Calculated properties

1. ordered Ta₀.₅Nb₀.₅Co₃ in Fm-3m: HSE ΔEf 0.26 eV/atom
2. LaMn₂Al₂C in P4/mmm: GGA-PBEsol electronic density of states near the Fermi level (within about 0.4 eV) 0.589 states/eV per atom, spin polarisation in the vicinity of the Fermi level -16.06 %, largest atomic spin magnetic moment 0.895 Bohr magnetons
3. SrMgSSe in R3m: HSE theoretical min. direct gap 3.636 eV
4. CdPb₃Se₃Te in R3m: HSE theoretical band gap 1.53 eV
5. MgIn₂S₄ in I-42m: HSE theoretical min. direct gap 2.768 eV
6. Mo₂CrS₂Se₄ in P3m1, biaxially strained by -1% in the (0001) plane: rVV10 (remark: not the ground state; doubtful; without LO-TO splitting) maximum zone-center phonon frequency (no LO-TO splitting) 442 1/cm
7. Cs₂HgSe in Fm-3m: r²SCAN (remark: without LO-TO splitting) maximum zone-center phonon frequency (no LO-TO splitting) 77 1/cm
8. spinel Ni₂GeO₄, biaxially strained by -2% in the (001) plane: HSE largest atomic spin magnetic moment 1.733 Bohr magnetons, E_strain 8.516 meV/atom, average in-plane stress (σxx + σyy)/2 (tensile > 0) -7.049 GPa; vs measured: unstrained Ni2GeO4 (cubic, Fd-3m): ordered moment 2.2 μB (for Ni, 4.2 K)